bare (0001) surface of α-Al₂O₃, surface Al atom (bonded to 3 O, and to O of the adsorbate; 0.3 Å above the adsorbate-free surface's top heavy atom) beside intact adsorbed acetone, θ = 0.73 nm⁻² by r²SCAN ΔSCF on r²SCAN+rVV10 geometries -> ΔE_B(Al 2p3/2) relative to the substrate line -0.22 eV, initial-state contribution to the Al 2p3/2 core-level shift relative to the substrate peak -0.64 eV, core-hole screening contribution to the Al 2p3/2 BE shift relative to the substrate signal 0.42 eV